Calculated properties

r²SCAN run on Cu3BaP3 (No. 223) finished: electrons per atom (filled shells, Ba 5p) = 6.0, band centre from the Fermi level (filled shells, Ba 5p) = -13.35 eV, electrons per atom (filled shells, Cu 3d) = 9.6, band centre from the Fermi level (filled shells, Cu 3d) = -3.63 eV, electrons per atom (filled shells, P 3p) = 4.2, band centre from the Fermi level (filled shells, P 3p) = -3.17 eV
r2SCAN+rVV10 run on CrK2S3 (No. 15) finished: hole mass (at 2° from [10−1]) = 1.0 m_e, hole mass (along b) = 17 m_e, hole mass (at 29° from [101]) = 26 m_e
r2SCAN+U run on VZr2NaF11 (No. 12) finished: gap slope with pressure = -44.3 meV/GPa, calculated gap slope with log volume = 3.23 eV, calculated least direct gap slope with log volume = 3.18 eV, log moment slope with log volume = 0.05, hydrostatic bulk modulus = 72.8 GPa
r2SCAN+U run on Ir2FeSr6O12 (No. 12) finished: shear modulus = 72.3 GPa, Young's modulus = 185 GPa, Poisson ratio = 0.28, density = 6.64 g/cm³, hydrostatic bulk modulus = 139 GPa, universal anisotropy index = 0.18
r²SCAN run on LuFe4Al8 (I4/mmm) finished: electrons per atom (filled shells, Lu 5d) = 2.5, band centre from the Fermi level (filled shells, Lu 5d) = -2.68 eV, electrons per atom (filled shells, Lu 4f) = 14, band centre from the Fermi level (filled shells, Lu 4f) = -4.71 eV, electrons per atom (filled shells, Fe 3d) = 6.9, band centre from the Fermi level (filled shells, Fe 3d) = -2.29 eV
r²SCAN run on LaB3H12 (No. 226) finished: nearest neighbours (B–H) = 1.22 Å, nearest neighbours (La–H) = 2.46 Å
r2SCAN+rVV10 shifted to the HSE06 gap run on CeLa2Cs2S6 (No. 12) finished: refractive index at 589 nm (perpendicular to the ab plane) = 2.11, refractive index at 589 nm (along a) = 2.34, refractive index at 589 nm (along b) = 2.35
r²SCAN run on Zn3PtSc (No. 221) (remark: metallic, and in good metals electrons carry most of the heat) finished: bulk over shear modulus = 2.24, longitudinal sound speed = 4.59 km/s, transverse sound speed = 2.43 km/s, mean sound speed = 2.72 km/s, Debye temperature = 321 K, minimum lattice thermal conductivity = 0.83 W/(m K)
r²SCAN run on Al2Ba3Ge2 (No. 71) finished: resistivity times mean free path along worst axis = 452 ×10⁻¹⁶ Ω m²
r²SCAN run on EuNaFr2F6 (No. 225) finished: site moments (Eu) = 5.88 μB
r²SCAN run on Ag7S2BrCl2 (No. 44) finished: nearest neighbours (Ag–S) = 2.47 Å, nearest neighbours (Ag–Cl) = 2.61 Å, nearest neighbours (Ag–Br) = 2.88 Å
HSE06 run on Sr6N2Te3 (R-3c) finished: calculated least direct gap = 2.50 eV, calculated band gap with spin-orbit coupling = 2.45 eV, calculated least direct gap with spin-orbit coupling = 2.45 eV